ordered AlP₀.₄As₀.₄Sb₀.₂ in R3m | GGA-PBEsol | formation energy: -0.39 eV per atom
Co4Ga3Ge in P4/mmm, +1% uniaxial strain along [110], other dimensions held | HSE06 hybrid DFT | magnetic moment: 0.43 μB per atom
F1 Li1 O4 S1 Zn1 in C2/c | HSE06 hybrid DFT | density: 3.353 g/cm³ | mean distance to the nearest neighbour: 1.617 Å | lattice constant a: 7.238 Å | lattice constant b: 7.997 Å | lattice constant c: 7.215 Å | β of the conventional cell: 117.3 °
BaEu4Ca in P4/mmm | r2SCAN meta-GGA | elastic constant C13: 11.49 GPa | elastic constant C33: 20.88 GPa | elastic constant C44: 11.84 GPa | largest spin moment on one atom: 7.606 μB | Poisson's ratio (Hill average): 0.259 | longitudinal speed of sound in a polycrystal: 2.226 km/s
Zr2N2Se in P63/mmc | DFT-LDA | volume: 14.6 Å³ per atom
Sr3OS2 in P-3m1 | WC | calculated band gap: 2.60 eV
Sc2AlN3 in P-3m1, -1.5% biaxial strain in the (0001) plane, other dimensions held | MACE-MPA-0 (machine-learned potential) | energy relative to the unstrained cell: 8.434 meV/atom | mean in-plane stress, positive in tension: -8.843 GPa
Cu3 Ir1 in I4/mmm | GGA-PBEsol | phonon-limited resistivity at 300 K: 17.6 μΩ cm
Mg1 Sc1 Ti1 in P4/nmm, with the lattice vectors of MgScZr | r2SCAN meta-GGA | calculated band gap: 0.00 eV
Ga2 Mg1 Sr1 Zn1 in I4̄m2, +1.5% equibiaxial strain in (110) | r2SCAN meta-GGA | volume: 22.4 Å³ per atom
Ag2 Sr1 Te2 in P3̄m1 | rSCAN | formation energy: -0.85 eV per atom
CdZn4Se3Te2 in Imm2 | Stillinger-Weber (force field) | volume: 26.0 Å³ per atom
Cd1 F6 Si1 in R3̄ | DFT-LDA | mean electronic relative permittivity: 2.261 | long-wavelength refractive index (mean over directions): 1.504 | birefringence (extraordinary less ordinary index): 0.011
Pt3 Si2 Sr1 in P6/mmm | rSCAN | formation energy: -0.87 eV per atom
Au1 K1 Rb1 Sb1 in P2₁/m | BEEF-vdW | electron effective mass: 0.44 electron masses
Al2 In1 N6 Y3 in C2/m | GGA-PBEsol | hole mass (harmonic mean over directions): 0.592 m_e
Ga4Al3N5AsP in Cm | HISS | calculated band gap: 0.00 eV
ordered In₀.₅Ga₀.₂₅Al₀.₂₅Sb₀.₇₅P₀.₂₅ in Cm | SevenNet-l3i5 (machine-learned potential) | transverse speed of sound in a polycrystal: 1.983 km/s | elastic Debye temperature: 210.9 K
Al4NP2As in Amm2 | PET-OMAD-S (machine-learned potential) (remark: without LO-TO splitting) | highest zone-center phonon: 549 cm⁻¹
Ag8 F6 S1 in R3̄ | GGA-PBEsol | volume: 15.5 Å³ per atom
Ni2SiO4 in Fd-3m, -1.5% biaxial strain in the (111) plane | HSE06 hybrid DFT | magnetic moment: 0.57 μB per atom
Al1 Fe2 Si1 in P4/mmm | r2SCAN meta-GGA | lowest optical phonon at the zone centre (negative if imaginary): 221.3 cm⁻¹
Pt1 Ru1 in P4/mmm, under +6.75% shear between [100] and [001] | vdW-DF-cx | density of states within about 0.2 eV of the Fermi level: 1.427 states/eV per atom | mean Fermi velocity: 4.680 10⁵ m/s | energy relative to the unstrained cell: 43.21 meV/atom | shear stress: 14.22 GPa
O3 Sc2 in R3̄c | r2SCAN+D3(BJ)-ATM | formation energy: -3.87 eV per atom; vs experiment: O3 Sc2 (Ia-3): formation enthalpy -455.4 kcal/mol (298 K)
La2 Mg1 Sr1 in Fm3̄m | WC | density of states within about 0.2 eV of the Fermi level: 1.061 states/eV per atom | mean Fermi velocity: 3.260 10⁵ m/s
SiP in P-3m1, +0.5% biaxial strain in the (0001) plane | DFT-LDA | energy relative to the unstrained cell: 0.517 meV/atom | mean in-plane stress, positive in tension: 0.916 GPa
Ag3 F1 Po1 in Pm3̄m | DFT-LDA | density of states within about 0.4 eV of the Fermi level: 0.211 states/eV per atom
Cd2 S1 Se4 Te1 Zn4 in P1 | r2SCAN meta-GGA | mean electronic relative permittivity: 6.429 | long-wavelength refractive index (mean over directions): 2.536
C1 Hf1 N3 Nb3 in Amm2 | GGA-PBEsol | formation energy: -1.23 eV per atom
Ba1 H1 Mg1 P1 in P6₃mc, -2% equibiaxial strain in (0001) | r2SCAN+D3(BJ) | volume: 22.1 Å³ per atom
Ag1 P1 S1 in Pnma | PET-OMat-S (machine-learned potential) | volume: 21.3 Å³ per atom
Pt1 Si2 V2 in P4/mbm | MACE-MPA-0 (machine-learned potential) | volume: 13.7 Å³ per atom